MgZnSe2 (R-3m), neutral Zn vacancy, 28-atom cell, from the pure elements | LDA (remark: doubtful: it includes the strain energy of another functional's geometry) | E_form: 2.3 eV
monoclinic In3Al2PAs4 (Cm), (010)-oriented surface, 4.2 Å film | PBE | γ_surf: 0.5 J m-2
Co2PdNi (Pmmm), (110) surface, 8.3 Å film | r²SCAN | magnetic moment: 1.2 μB/atom
Zn6TeS2Se3 (C2) | PBEsol | formation energy from the elements: -0.7 eV/atom
cubic ZrSiO4 (F-43m), Ga_Si, 1 in 4 | PBE | net spin magnetic moment per cell: 0.986 Bohr magnetons | largest on-site spin moment: 0.064 Bohr magnetons
theta-TaN (P-6m2), (11-20)-oriented surface, 10.2 Å film | PBE (remark: doubtful: it includes the strain energy of another functional's geometry) | γ_surf: 3.1 J m-2
tetragonal Y3InP2N2 (P4/mmm) | PBEsol | formation energy from the elements: -0.9 eV/atom
hcp La (P63/mmc), (10-10) surface, 12.7 Å film | PBE | DOS within ~0.2 eV of EF: 1.876 states/eV per atom
cubic TiCo2Hg (Fm-3m), (110)-oriented surface, 6.4 Å film | PBE | work function φ: 4.5 eV
orthorhombic Mo2AsP (Pmn21), (100)-oriented surface, 6.6 Å film | PBE | DOS within ~0.2 eV of EF: 0.800 states/eV per atom
ScInN2 (P2/m) | r²SCAN | calculated largest gap near EF: 2.006 eV | calculated HOMO-LUMO gap: 2.006 eV
trigonal Al2NP (P3m1), (11-20)-oriented surface, 3.5 Å film | MACE-MPA-0 (machine-learned potential) | γ_surf: 0.6 J m-2
2H-WTe2, sheet, 1 layer | LDA | ionization potential: 4.8 eV
HfSn3S6Se2, sheet | WC (remark: doubtful: it includes the strain energy of another functional's geometry) | formation energy from the elements: -0.6 eV/atom
rhombohedral MgZnGa3AlO8 (R3m) | SevenNet-l3i5+D3(BJ) (machine-learned potential) | vt (polycrystal): 3.836 km s⁻¹ | elastic-constant Debye temperature TD: 586.5 K
trigonal GaAlAsSb (P3m1), Te_Sb, under -2% of biaxial strain in the (0001) plane (on the ordered crystal's own axes), 1 in 9 | LDA (remark: doubtful) | substitutional energy: 0.2 eV
tetragonal RhCuAl4 (I422), Cd_Al, 1 in 16 | PBE | a: 6.064 angstrom | cell length c: 5.102 angstrom | average distance from the dopant site to its 15 nearest neighbors: 3.038 angstrom | atomic volume change ΔΩ/Ω0: 1.587 %
trigonal W3MoS6Se2 (P3m1), neutral V_W (site 2 of 3), 36-atom cell | PBE | calculated HOMO-LUMO gap: 0.000 eV
WGeSi (I4mm) | revPBE | DOS within ~0.2 eV of EF: 0.170 states/eV per atom | mean magnitude of the group velocity on the Fermi surface: 4.819 10⁵ m/s
orthorhombic Cs3HF2 (Immm), (001)-oriented surface, 19.2 Å film | PBEsol+D3(BJ) (remark: doubtful: it includes the strain energy of another functional's geometry) | γ_surf: 0.4 J m-2
trigonal HfZrS4 (P-3m1), As_S (next to 3 Zr), 1 in 16 | r2SCAN+rVV10 (remark: doubtful) | net spin magnetic moment per cell: 0.312 Bohr magnetons | largest on-site spin moment: 0.088 Bohr magnetons
anhydrite (CaSO4), (001)-oriented surface, 10.5 Å film | r²SCAN | calculated bandgap: 6.3 eV
4H-Ge (P63/mmc), (0001)-oriented surface, 19.7 Å film, hydrogen-capped | PBEsol | ionization potential: 4.2 eV
orthorhombic WRuO4 (Cmmm), (010)-oriented surface, 3.4 Å film | r²SCAN | work function φ: 5.9 eV
rhombohedral CuZn (R-3m), (11-20)-oriented surface, 3.9 Å film | r²SCAN | γ_surf: 1.5 J m-2
rock salt HfN (Fm-3m), Mo_Hf, 1 in 16 | LDA | DOS within ~0.4 eV of EF: 0.284 states/eV per atom
rhombohedral CrCo3O8 (R-3m), sheet, 1 layer | PBE+D3(BJ) | DOS within ~0.2 eV of EF: 0.753 states/eV per atom | largest on-site spin moment: 1.348 Bohr magnetons
monoclinic MgZnI4 (P2/m) | rev-vdW-DF2 | me*: 0.51 m0
rhombohedral Ge3Si (R3m) | MS2 (remark: doubtful: it includes the strain energy of another functional's geometry) | formation energy from the elements: 0.0 eV/atom
GaSe, neutral Ga_Se in a sheet, 36-atom cell | HSE06 | calculated largest gap near EF: 0.978 eV | net spin magnetic moment per cell: 1 Bohr magnetons | largest on-site spin moment: 0.179 Bohr magnetons
Au5Sn (R32), neutral Sn vacancy, 24-atom cell, Sn-rich | PET-OMat-S (machine-learned potential) | E_form: 0.9 eV
cubic Co2NiGe (Fm-3m), (110)-oriented surface, 4.0 Å film | PBEsol | magnetic moment: 0.8 μB/atom